rhombohedral Bi2Te3 (R-3m), I on Te's site, on the 3a site with 6 Bi neighbours at a mean 3.27 Å; DD-RSH-CAM + a hydrogenic model with r2SCAN's band mass (remark: spin-orbit coupling matters here, and is left out; this method missed its lab check); E(+/0) - E_VBM: 0.70 eV; E_CBM - E(+/0): 0.00 eV
ordered Ga0.125Al0.875N (Cm), substitutional gadolinium on the aluminum site, an ordered alloy, on the 2a site with 4 N neighbours at a mean 1.90 Å; HSE06 (remark: the host's gap may be too narrow; 4f levels left out); E(+/0) - E_VBM: 0.22 eV; E_CBM - E(+/0): 5.01 eV
beta-gallium sesquioxide (C2/m), missing oxygen atom adjacent to substitutional nitrogen on the oxygen site, on the O site with 4 Ga neighbours at a mean 2.01 Å and the O site with 4 Ga neighbours at a mean 2.01 Å, net spin 1 μB at charge +2 and 0 μB at charge +1, in a metastable form at charge +2; r2SCAN (remark: this method missed its lab check); E(2+/+) - E_VBM: 0.25 eV; E_CBM - E(2+/+): 2.77 eV
MgZnO2 (Pmc21), interstitial N, an ordered alloy; HSE06 (remark: a lower state may be missing; the host's gap may be too narrow; this method missed its lab check); E(3+/+) - E_VBM: 0.77 eV; E_CBM - E(3+/+): 3.09 eV; E(+/0) - E_VBM: 2.39 eV; E_CBM - E(+/0): 1.48 eV; E(0/-) - E_VBM: 3.59 eV; E_CBM - E(0/-): 0.28 eV